First-principles data

Formula  Symmetry  Case  Functional  Defect's formation energy in mid-gap, under the growth that favours it [eV]  Interstitial's formation energy in mid-gap, from its element [eV]
wurtzite GaN  P63mc  interstitial O atom  the study of a defect (r2SCAN, against HSE06's band edges)  5.13  1.84
Cd4Se3S  Pmn21  interstitial N  the study of a defect (r2SCAN, against HSE06's band edges)  4.04  3.01